[the study of doping limits (r²SCAN+rVV10, against HSE06's band edges)] ordered Ga0.25Al0.75Te (space group #156): p-type doping limit above the valence-band top = -0.51 eV
[the study of doping limits (r²SCAN, against HSE06's band edges)] AlMoO4 (space group #12): p-type doping limit above the valence-band top = 1.24 eV, n-type doping limit below the conduction-band bottom = -0.77 eV
[the study of doping limits (r²SCAN, against HSE06's band edges)] NdCdAsO (space group P4/nmm): p-type doping limit above the valence-band top = -0.64 eV, n-type doping limit below the conduction-band bottom = 0.99 eV
[the study of doping limits (r²SCAN+rVV10, against HSE06's band edges)] Bi3Al3W2Se13 (space group #149): p-type doping limit above the valence-band top = 0.05 eV, n-type doping limit below the conduction-band bottom = 0.86 eV
[the study of doping limits (r²SCAN, against HSE06's band edges)] cubic cadmium sulfide (space group #216): p-type doping limit above the valence-band top = -0.05 eV, n-type doping limit below the conduction-band bottom = -0.96 eV
[the study of doping limits (r²SCAN+rVV10, against HSE06's band edges)] diindium pentatelluride (space group #87): p-type doping limit above the valence-band top = 0.30 eV, n-type doping limit below the conduction-band bottom = 0.28 eV
[the study of doping limits (r²SCAN+rVV10, against HSE06's band edges)] ordered Mg0.25Cd0.75Te0.25S0.75 (space group #156): p-type doping limit above the valence-band top = -0.81 eV, n-type doping limit below the conduction-band bottom = -0.24 eV
[the study of doping limits (r²SCAN, against HSE06's band edges)] Li2MgSi2Te2Se4 (space group #1): p-type doping limit above the valence-band top = 1.16 eV, n-type doping limit below the conduction-band bottom = 1.14 eV, lower doping limit = 1.14 eV
[the study of doping limits (r²SCAN+rVV10, against HSE06's band edges)] RbLi3Sc2Sb2Te2 (space group R3m): p-type doping limit above the valence-band top = -0.17 eV, n-type doping limit below the conduction-band bottom = 0.13 eV
[the study of doping limits (r²SCAN, against HSE06's band edges)] ordered Ba0.25Sr0.75TiO3 (space group #229): p-type doping limit above the valence-band top = 1.06 eV, n-type doping limit below the conduction-band bottom = -1.20 eV
[the study of doping limits (r²SCAN+rVV10, against HSE06's band edges)] RbScTeSe (space group #160): p-type doping limit above the valence-band top = -0.66 eV, n-type doping limit below the conduction-band bottom = -0.25 eV
[the study of doping limits (r²SCAN, against HSE06's band edges)] LiCu2PS4 (space group #31): p-type doping limit above the valence-band top = -0.70 eV, n-type doping limit below the conduction-band bottom = 1.26 eV